graphite (C) in P63/mmc
functional: rev-vdW-DF2
nearest-neighbor C-C distance: 1.423 Å